Calculated properties

baryte (barium sulphate), (001) slab, 10.7 Å thick layer; r2SCAN; electron affinity 0.81 eV
HgIn₄P₄S (11-20) surface (R3m, #160), 8.3 Å thick layer; HSE06; electron affinity 3.83 eV
In₄GaP₂As₃ (100) surface (C2, #5), 14.0 Å thick layer; PBEsol; electron affinity 3.78 eV
LiYS₂ (101) surface (I4₁/amd, #141), 9.7 Å thick layer; WC; electron affinity 3.33 eV